Simulation summary

| Formula | System | Theory | Remark | Result |
|---|---|---|---|---|
| monoclinic (P21/c) HfO2 with In on 6.25% of the cation sites and compensating vacancies on 1.56% of the O sites | clamped to the polar phase's (111) plane at +2% biaxial strain, in its own lowest orientation, one quasi-random Hf30In2O63 cell | r2SCAN+rVV10 | not checked against measurements | direction-averaged clamped-strain static permittivity 18.0; static ε^S_33 in the film frame, long axis at ~55° and twofold axis at ~55° to the film normal, normal within the obtuse monoclinic angle 18.7; ε_∞ (mean) 4.68; lowest principal static dielectric constant at constant strain 15.4; intermediate principal static dielectric constant (strain-clamped) 18.9; greatest principal value of the static relative permittivity tensor at zero strain change 19.9 |
| P42/nmc-phase ZrO₂ whose cation sites are 6.25% Yb and whose O sites are 1.56% vacant, the vacancies compensating the dopant | stress-free, one quasi-random Zr30Yb2O63 cell | DFT (LDA) | the same calculation in r2SCAN+rVV10 missed its lab check | direction-averaged clamped-strain static permittivity 35.8; lowest principal static dielectric constant at constant strain 22.9; intermediate principal static dielectric constant (strain-clamped) 41.2; greatest principal value of the static relative permittivity tensor at zero strain change 43.2 |
| monoclinic Hf₀.₅Zr₀.₅O₂, space group P21/c, doped with yttrium (6.25% of cation sites) and containing 1.56% compensating oxygen vacancies | clamped to the polar phase's (001) plane at -3% biaxial strain, in its own lowest orientation, one quasi-random Hf15Zr15Y2O63 cell | r2SCAN+rVV10 | not checked against measurements | direction-averaged clamped-strain static permittivity 17.1; zero-frequency out-of-plane permittivity, strain-clamped, with the long axis along the film normal and an in-plane twofold axis 15.1; ε_∞ (mean) 4.69; lowest principal static dielectric constant at constant strain 14.9; intermediate principal static dielectric constant (strain-clamped) 17.8; greatest principal value of the static relative permittivity tensor at zero strain change 18.7 |
| tetragonal (P42/nmc) Hf0.5Zr0.5O2 with Ga on 6.25% of the cation sites and compensating vacancies on 1.56% of the O sites | clamped to the polar phase's (001) plane at 0% biaxial strain, in its own lowest orientation, one quasi-random Hf15Zr15Ga2O63 cell | DFT (LDA) | the same calculation in r2SCAN+rVV10 missed its lab check; the tetragonal cell is distorted, and is tetragonal only on average | direction-averaged clamped-strain static permittivity 40.0; out-of-plane static dielectric constant (constant strain, c axis in plane) 49.4; lowest principal static dielectric constant at constant strain 19.6; intermediate principal static dielectric constant (strain-clamped) 48.4; greatest principal value of the static relative permittivity tensor at zero strain change 52.2 |
| Ti-doped polar orthorhombic HfO₂ (Pca2₁) with Ti on 6.25% of cation sites | (111) film at 0% biaxial strain, one quasi-random Hf30Ti2O64 cell | DFT (PBEsol) | not checked against measurements | direction-averaged clamped-strain static permittivity 24.4; through-thickness static dielectric constant at fixed strain 24.2; ε_∞ (mean) 5.29; static dielectric constant for E ∥ a (long axis), clamped cell 21.7; ε_22^S (static) 27.2; static relative permittivity ε_r along the polar c-axis at constant strain 24.4 |
| polar orthorhombic Pca2_1 phase of ZrO₂ with 12.5% of its cations replaced by La clustered on neighbouring sites and 3.12% of its O sites vacant for charge compensation | stress-free, Zr28La4O62 cell | DFT (PBEsol) | the polar phase is strongly distorted | direction-averaged clamped-strain static permittivity 37.2; static dielectric constant for E ∥ a (long axis), clamped cell 28.8; ε_22^S (static) 32.1; static relative permittivity ε_r along the polar c-axis at constant strain 50.6 |
| (In, Ta) co-doped monoclinic ZrO₂ (P21/c) with 3.12% In and 3.12% Ta on the cation sites | stress-free, one quasi-random Zr30InTaO64 cell | hybrid DFT (HSE06) | - | direction-averaged clamped-strain static permittivity 19.4; lowest principal static dielectric constant at constant strain 16.3; intermediate principal static dielectric constant (strain-clamped) 20.1; greatest principal value of the static relative permittivity tensor at zero strain change 21.9 |
| (In, Nb)-codoped t-HfO₂ (P42/nmc) with dopants on 6.25% and 6.25% of cation sites, respectively | stress-free, one quasi-random Hf28In2Nb2O64 cell | r2SCAN+rVV10 | this method missed its lab check; the tetragonal cell is distorted, and is tetragonal only on average | direction-averaged clamped-strain static permittivity 37.7; lowest principal static dielectric constant at constant strain 17.9; intermediate principal static dielectric constant (strain-clamped) 44.7; greatest principal value of the static relative permittivity tensor at zero strain change 50.4 |
| polar orthorhombic (Pca21) ZrO₂ with Sr on 6.25% of the cation sites and compensating vacancies on 3.12% of the O sites | (001) film at 0% biaxial strain, one quasi-random Zr30Sr2O62 cell | DFT (PBEsol) | not checked against measurements | direction-averaged clamped-strain static permittivity 26.8; through-thickness static dielectric constant at fixed strain 29.6; ε_∞ (mean) 5.36; static dielectric constant for E ∥ a (long axis), clamped cell 23.4; ε_22^S (static) 27.5; static relative permittivity ε_r along the polar c-axis at constant strain 29.6 |
| monoclinic ZrO₂, space group P21/c, doped with bismuth (12.5% of cation sites) and containing 3.12% compensating oxygen vacancies | stress-free, one quasi-random Zr28Bi4O62 cell | hybrid DFT (HSE06) | - | direction-averaged clamped-strain static permittivity 21.7; lowest principal static dielectric constant at constant strain 18.3; intermediate principal static dielectric constant (strain-clamped) 22.0; greatest principal value of the static relative permittivity tensor at zero strain change 24.9 |
| P42/nmc-phase Hf₀.₅Zr₀.₅O₂ whose cation sites are 3.12% Ba and whose O sites are 1.56% vacant, the vacancies compensating the dopant | clamped to the polar phase's (001) plane at +2% biaxial strain, in its own lowest orientation, one quasi-random Zr16Hf15BaO63 cell | DFT (PBEsol) | the same calculation in r2SCAN+rVV10 missed its lab check; the tetragonal cell is distorted, and is tetragonal only on average | direction-averaged clamped-strain static permittivity 40.4; out-of-plane static dielectric constant (constant strain, c axis in plane) 46.6; lowest principal static dielectric constant at constant strain 23.7; intermediate principal static dielectric constant (strain-clamped) 46.6; greatest principal value of the static relative permittivity tensor at zero strain change 51.0 |
| monoclinic HfO₂, space group P21/c, doped with dysprosium (18.8% of cation sites) and containing 4.69% compensating oxygen vacancies | stress-free, one quasi-random Hf26Dy6O61 cell | DFT (PBEsol) | - | direction-averaged clamped-strain static permittivity 17.6; lowest principal static dielectric constant at constant strain 15.7; intermediate principal static dielectric constant (strain-clamped) 18.1; greatest principal value of the static relative permittivity tensor at zero strain change 19.2 |
| Ruddlesden-Popper Sr2ZrO4 | (001) film at +2% biaxial strain, space group P42/ncm, the ideal Ruddlesden-Popper cell's axes a ≤ b, single domain at 0 K and fixed strain | r2SCAN+rVV10 with PBEsol's Born charges and ε∞ | not checked against measurements | directionally averaged static relative permittivity ε_r 23.9; out-of-plane static dielectric constant 13.6; ε_s along a 29.1; total (electronic + ionic) dielectric constant along b 29.1; static permittivity ε_c 13.6 |
| B1 MgO with 8 substitutional Sr on the Mg sublattice per 16-formula-unit supercell | one quasi-random cell, stress-free, space group P1, pseudocubic axes a ≤ b ≤ c, single domain at 0 K and fixed strain | DFT (LDA) | the same calculation in r2SCAN+rVV10 missed its lab check; r2SCAN+rVV10 misses the rise in permittivity seen in real (Be,Mg)O films | directionally averaged static relative permittivity ε_r 14.2; ε_s along a 12.8; total (electronic + ionic) dielectric constant along b 14.7; static permittivity ε_c 14.9 |
| tetragonal (P42/nmc) ZrO2 with Ge on 12.5% of the cation sites | stress-free, one quasi-random Zr28Ge4O64 cell | DFT (r2SCAN) | the same calculation in r2SCAN+rVV10 missed its lab check; the tetragonal cell is distorted, and is tetragonal only on average | direction-averaged clamped-strain static permittivity 39.0; lowest principal static dielectric constant at constant strain 19.0; intermediate principal static dielectric constant (strain-clamped) 42.1; greatest principal value of the static relative permittivity tensor at zero strain change 55.7 |
| Ruddlesden-Popper-type Ca₃Ti₂O₇ | (001) film at -2% biaxial strain, space group Cmc21, the ideal Ruddlesden-Popper cell's axes a ≤ b, single domain at 0 K and fixed strain | r2SCAN+rVV10 with PBEsol's Born charges and ε∞ | this method missed its lab check; the cell is polar, so this may be a frozen ferroelectric's response | directionally averaged static relative permittivity ε_r 59.9; out-of-plane static dielectric constant 29.3; ε_s along a 75.2; total (electronic + ionic) dielectric constant along b 75.2; static permittivity ε_c 29.3 |